{"compound": "adsorbed Mo monomer at a type-B step (triangular microfacet) on Re(0001)", "method": "RPBE", "remark": "the same calculation in r2SCAN+rVV10 missed its lab check on metal adatoms", "adsorption energy at the base of the step, with respect to an isolated atom (negative means binding) [eV]": -5.237}
{"compound": "adsorbed Nb monomer at a type-B step (triangular microfacet) on Pt(111)", "method": "RPBE", "remark": "the same calculation in r2SCAN+rVV10 missed its lab check on metal adatoms; the adatom is metastable, as it's lower once it enters or rearranges the surface; the program warned about an electronic state", "adsorption energy at the base of the step, with respect to an isolated atom (negative means binding) [eV]": -7.374}
{"compound": "a single Zr adatom at a close-packed step of Ag(100)", "method": "RPBE", "remark": "the same calculation in r2SCAN+rVV10 missed its lab check on metal adatoms; the adatom is metastable, as it's lower once it enters or rearranges the surface; functionals disagree on its spin", "adsorption energy at the base of the step, with respect to an isolated atom (negative means binding) [eV]": -3.355}